Calculated properties

DFT (LDA) predicts that tetragonal Ag₂FeCuAs₂O₈ [P4̄, tetragonal] has a net magnetization of 0.32 μB/atom.
optB88-vdW predicts that a neutral H interstitial in Sc7GaN8 [C2/m] (32-atom cell, from the pure elements) (remark: doubtful: it includes the strain energy of another functional's geometry) has an E_f of 0.92 eV.
DFT-PBEsol gives BaPtZn [P-6m2] a lowest optical phonon frequency at Γ (imaginary shown as negative) of 70.27 cm^-1.
optB88-vdW gives substitutional Sr on the Ta site (Sr_{Ta}) in 2H-TaSe₂ [P6₃/mmc, hexagonal] (substituted fraction x = 1/8) (remark: doubtful: it includes the strain energy of another functional's geometry) an energy of substitution of 1.30 eV.